First-principles data

NdHg (110) deposited on ScAuSn (110) by r²SCAN+rVV10 (remark: this method failed a lab check: work of separation) -> work of separation 2.23 J/m²